La3Zn2 (110) surface [I4/mmm], 7.9 Å film; r2SCAN (remark: doubtful); electronic density of states near the Fermi level (within about 0.2 eV): 0.824 states/eV per atom
AuCu4 [I4/m]; PBEsol; electronic density of states near the Fermi level (within about 0.2 eV): 0.297 states/eV per atom; Voigt–Reuss–Hill shear modulus: 48.46 GPa; Hill Young's modulus E_H: 132.8 GPa; C11: 224.3 GPa; C12: 131.6 GPa; C13: 154.1 GPa
MgIn3Sn2, film with its surfaces parallel to the (010) planes, about 14 Å thick (on the ordered crystal's own axes); PBEsol (remark: doubtful); electronic density of states near the Fermi level (within about 0.2 eV): 0.517 states/eV per atom
Au2SnSb (11-20) surface [R-3m], 14.2 Å film; HSE06; electronic density of states near the Fermi level (within about 0.2 eV): 0.401 states/eV per atom
HfGeTe, (100) film, about 10 Å thick, with Si for the outermost Ge; PBEsol; electronic density of states near the Fermi level (within about 0.2 eV): 0.343 states/eV per atom
ZrCo4Ge6 (001) surface [I-42m], 12.8 Å film; HISS; electronic density of states near the Fermi level (within about 0.2 eV): 0.273 states/eV per atom
V3Al (110) surface [P4/mmm], 6.5 Å film; r2SCAN; electronic density of states near the Fermi level (within about 0.2 eV): 1.128 states/eV per atom
Na2IrO4 [C2/m], (001) surface, 15.7 Å film; TASK; electronic density of states near the Fermi level (within about 0.2 eV): 0.523 states/eV per atom; electron spin polarization in an energy window around E_F: 99.94 %; maximum site-projected spin moment: 0.520 μ_B
La2Ag2O5 (100) surface [C2/m], 6.1 Å film; HSE06; electronic density of states near the Fermi level (within about 0.2 eV): 0.213 states/eV per atom
MgPd5Zn2 [I4/mmm]; PBEsol; electronic density of states near the Fermi level (within about 0.2 eV): 0.206 states/eV per atom; Voigt–Reuss–Hill shear modulus: 59.76 GPa; Hill Young's modulus E_H: 159.1 GPa; C11: 233.6 GPa; C12: 96.66 GPa; C13: 142.1 GPa
MgY3Ir2RhZn2 (010) surface [Amm2], 18.5 Å film; PBEsol; electronic density of states near the Fermi level (within about 0.2 eV): 0.446 states/eV per atom
BaY2Ag3 [P4/mmm]; OFR2; electronic density of states near the Fermi level (within about 0.2 eV): 0.723 states/eV per atom